First-principles data

compound & space group & theory & result \\
\hline
CsNaCu$_6$S$_4$ & P1 & r2SCANh & calculated least direct gap 1.47 eV; density 5.08 g/cm³ \\
half-Heusler TiPtGe & F$\bar{4}$3m & HSE & calculated least direct gap 2.55 eV \\